Calculated properties

According to LDA, BaHfFe2Si2 [P4mm] (+0.8% biaxial strain in the (100) plane) has an electronic DOS in a window of about ±0.2 eV centered on the Fermi energy of 0.715 states/eV per atom, an energy relative to the unstrained structure of 0.989 meV per atom and a ⟨σ_∥⟩ (tension positive) of 1.090 GPa.

At the PW91 level, WMo [#166] shows an electronic DOS in a window of about ±0.2 eV centered on the Fermi energy of 0.796 states/eV per atom and a mean carrier speed at the Fermi energy of 6.598 10⁵ m/s.

According to PBE, CeZr [R-3m] (+1% biaxial strain in the (0001) plane) has an electronic DOS in a window of about ±0.2 eV centered on the Fermi energy of 2.586 states/eV per atom, a mean carrier speed at the Fermi energy of 2.424 10⁵ m/s, an energy relative to the unstrained structure of 1.394 meV per atom and a ⟨σ_∥⟩ (tension positive) of 1.121 GPa.

According to PBEsol, MnPt2CoB2 [#8] (+3.6% (001) biaxial strain) has an electronic DOS in a window of about ±0.2 eV centered on the Fermi energy of 0.730 states/eV per atom, a spin polarization near the Fermi level of -31.36 %, a max. atomic spin moment m_s of 3.079 Bohr magnetons, an energy relative to the unstrained structure of 19.04 meV per atom and a ⟨σ_∥⟩ (tension positive) of 8.236 GPa.

According to PBE, GaBNSb [#160] has an electronic DOS in a window of about ±0.2 eV centered on the Fermi energy of 0.130 states/eV per atom.

According to optB88-vdW, HfZr4N5 [#166] (+3% axial strain in the [0001] direction) has an electronic DOS in a window of about ±0.2 eV centered on the Fermi energy of 0.345 states/eV per atom and a stress along the uniaxial loading direction (positive for tension) of 9.221 GPa.

At the LDA level, PdNi [C2/m] shows an electronic DOS in a window of about ±0.2 eV centered on the Fermi energy of 1.635 states/eV per atom, a spin polarization near the Fermi level of -72.23 % and a max. atomic spin moment m_s of 0.769 Bohr magnetons.

At the r2SCAN level, MoWN2 [#123] (under an applied pressure of 2.5 GPa) shows an electronic DOS in a window of about ±0.2 eV centered on the Fermi energy of 0.703 states/eV per atom.

At the PBE level, LaRh2B2C [#139] (using the LaNi2B2C cell parameters) shows an electronic DOS in a window of about ±0.2 eV centered on the Fermi energy of 0.340 states/eV per atom, an orientationally averaged unscreened plasma frequency of 4.682 eV, a ħω_p,ab of 4.829 eV, a ħω_p,c of 4.373 eV, a directionally averaged resistivity–mean free path product of 12.85 10⁻¹⁶ Ω m² and a ρλ figure of merit for basal-plane transport of 12.21 10⁻¹⁶ Ω m².

According to r2SCAN, YbHfWO6 [#99] has an electronic DOS in a window of about ±0.2 eV centered on the Fermi energy of 0.631 states/eV per atom.

According to LDA, Ge2Zn2SeTe3 [#123] (remark: doubtful) has an electronic DOS in a window of about ±0.2 eV centered on the Fermi energy of 0.227 states/eV per atom.

According to r2SCAN, bcc iron has an electronic DOS in a window of about ±0.2 eV centered on the Fermi energy of 0.737 states/eV per atom, a mean carrier speed at the Fermi energy of 4.499 10⁵ m/s, a spin polarization near the Fermi level of -66.69 % and a max. atomic spin moment m_s of 2.806 Bohr magnetons. In the lab, it shows an ordered moment of 2.2 μB (bcc, for Fe, 0 K, neutron diffraction).